Simulation summary

When Al5Sb2As3 (Cm) is calculated with PBEsol, the average distance d_avg from Sb to the 4 nearest atoms is 2.642 Å. When In2GaAl3Sb2As4 (Cm) is calculated with r2SCAN, the average distance d_avg from Sb to the 4 nearest atoms is 2.689 Å and the average distance d_avg from As to the 4 nearest atoms is 2.541 Å.